Calculated properties

According to r2SCAN+U, FeZrF6 (space group P-1) has a Fe-projected mean phonon frequency of 218 cm⁻¹, a Zr-projected mean phonon frequency of 241 cm⁻¹ and a F-projected mean phonon frequency of 269 cm⁻¹.